Computed values

compound & case & method & remark & Cu 2p3/2 core-level binding energy relative to E$_{F}$ (calibrated against one experimental peak) [eV] & ΔBE(Cu 2p3/2) vs. the substrate peak [eV] \\
\hline
clean (111) surface of copper & surface Cu atom (bonded to 9 Cu, and to Si of the adsorbate; level with the adsorbate-free surface's top heavy atom) beside intact adsorbed SiF3, at a coverage of 1.14/nm² & PBEsol ΔSCF on r2SCAN+rVV10 geometries & its lab check passed, but had no case like this & 933.23 & 0.42 \\